Simulation summary

Task: estimate the rSCAN result for Na3LiI4 (sodium lithium iodide) in Pm-3m, #221 (remark: doubtful: it includes the strain energy of another functional's geometry).
Answer: energy of mixing from NaI and LiI in the Fm-3m structure 12.92 meV/atom